Computed values

gas-phase reaction In(NMe2)3 → InH(NMe2)2 + MeN=CH2 by transition-state theory on ωB97M(2)//PBE0-D3(BJ) (remark: not checked against measurements) -> log10 of the high-pressure-limit unimolecular rate constant k∞ in s⁻¹ at 300 °C -1.7, log10 of the high-pressure-limit unimolecular rate constant k∞ in s⁻¹ at 400 °C 0.7